Calculated properties

* CaCdF2Cl2 (P2/m, No. 10): DFT (LDA) (remark: doubtful: it includes the strain energy of another functional's geometry) ΔH_mix relative to CdFCl (R-3m) and CaFCl (R-3m) -6.451 meV per atom